Simulation summary

We ran r²SCAN on Th at the coincidence interface of Ir(111) with N-terminated wurtzite AlN(000-1) (one solute atom per 0.77 nm², matched at 4:3 surface cells, rotated by 30°, AlN strained by 1% and 1%) (remark: this method missed its lab check; an idealized interface, with no sites tried inside the AlN; includes a transfer of charge that parted faces wouldn't have) and found that its effect of solute on work of separation, per solute atom, Rice-Wang (positive = cohesion-enhancing, negative = embrittling), AlN-side fracture surface carrying the solute is -2.97 eV and its solute effect on work of separation, ΔW_sep per unit area, solute on the AlN cleavage surface is -0.62 J/m^2.
When gaseous Rh(OAc)⁻ (quartet, anion of: (acetato)rhodium) is calculated with ωB97X-D3(BJ) (remark: a ground state's spin is unsure), the center-to-ligand Rh-O separation is 2.458 Å and the O-Rh-O bond angle is 54 °.
We ran RPBE//rev-vdW-DF2 on Mo(PF3)6(g) + 6 H2O2(g) → Mo(s) + 6 POF3(g) + 6 H2O(g) (remark: this method missed its lab check, putting depositions too far uphill) and found that its electronic reaction energy ΔEr is -20.37 eV, its Gibbs reaction energy at 200 °C, all gases at 1 bar each is -23.85 eV, its Gibbs reaction energy at 300 °C, all gases at 1 bar each is -24.52 eV and its Gibbs reaction energy at 400 °C, all gases at 1 bar each is -25.17 eV.
When Hf0.5Zr0.5O2:(Al,Ta) in the polar Pca2₁ phase, on 6.25% and 6.25% of cation sites respectively ((001) growth plane, -2% biaxial strain, disorder represented by a single quasi-random Hf14Zr14Al2Ta2O64 supercell) is calculated with r2SCAN+rVV10, the Al effective coordination number is 5.2, the average bond length of Al is 1.916 Å, the Hf effective coordination number is 6.7, the average bond length of Hf is 2.112 Å, the Zr effective coordination number is 6.7 and the average bond length of Zr is 2.127 Å.
When the hcp Ru(0001) / 7 atomic planes of hcp Ti(0001) / hcp Ru(0001) junction (bottom/middle/top, surface cell ratio 16:13:16, ε_max = 1.5%, in-plane rotation of close-packed rows between adjacent crystals 14° (lower interface), 14° (upper interface)) is calculated with GGA-PBEsol (remark: the same calculation in r2SCAN missed its lab check; an idealized interface), the work of adhesion between the Ti and the upper Ru is 5.31 J/m^2.
When LiCu2Si in Fm-3m (r2SCAN structure) is calculated with LAK + Boltzmann transport with a constant mean free path (remark: the same calculation in r2SCAN missed its lab check), the ordinary RH at 295 K (low-field limit, negative if electron-like) is 1.66 ×10⁻¹⁰ m³/C.
We ran r²SCAN on an Ru(0001)/a-TiN/Ru(0001) sandwich with a roughly 5 Å melt-quenched TiN layer between hcp Ru electrodes (ground state among 3 small samples only, first-named layer at the bottom, close-packed rows parallel across the stack) (remark: a learned potential made the glass; the film has reacted with the leads) and found that its average Bader charge per Ti atom in the interlayer is 1.75 e and its average Bader charge per N atom in the interlayer is -1.55 e.
When gold on the zinc site in ZnInGaO4 (indium gallium zinc oxide) in R3m (modeled as ordered, 1 x 10^20 defects per cm^3 of charge +1, ignoring phonon scattering by free carriers, mean over all directions) is calculated with r2SCAN + T-matrix and Boltzmann transport (remark: this method missed its lab check on dopants that give free carriers; the defect's scattering is probably a little low; the real, disordered material conducts heat much less well), the phonon thermal conductivity kph at 300 K for a Casimir length of 20 nm is 4.61 W/m·K, the phonon thermal conductivity kph at 300 K for a Casimir length of 100 nm is 7.25 W/m·K and the phonon thermal conductivity kph at 300 K for a Casimir length of 1000 nm is 11.7 W/m·K.
When the decomposition of surface-bound CH4 to surface-bound CH3 and hydrogen adatom on Ru(10-11) is calculated with rev-vdW-DF2 (remark: not checked against measurements), the reaction energy for separately adsorbed reactants and products is -0.69 eV.
We ran r²SCAN on Mo_Cu substitution at the (101)[010] STGB in θ-CuAl2 (solute coverage 4.34 atoms/nm²) (remark: a lower structure of the clean boundary exists; the solute changed the boundary's structure) and found that its shortest Mo–Al interatomic distance is 2.57 Å, its shortest Mo–Cu interatomic distance is 2.98 Å, its Bader charge of the Mo solute is -2.56 e and its GB expansion along the plane normal, referenced to the clean GB is 0.13 Å.
We ran ωB97X-D3(BJ) on gaseous Rh(SiH3)(CO)4⁻ (doublet, anion of: tetracarbonyl(silyl)rhodium) and found that its maximum C–Rh–Si valence angle is 177 °.
When a lattice vacancy next to a germanium substitutional in Si (silicon) (charge -1, spin 3/2, about C3v symmetry, nucleus: Si with 3 Si at 2.35 to 2.37 Å and 1 Ge at 2.44 Å, 4.37 Å from the atom with the most spin, mean of 3 alike) is calculated with HSE (remark: the ground state is unsure), the Voronoi spin population of the atom is 0.067 electrons, the l = 0 projected spin population in the atom's PAW sphere is 0.005 electrons, the p-projected spin magnetization within the atom's PAW sphere is 0.020 electrons and the d-orbital spin population in the atom's PAW sphere is 0.002 electrons.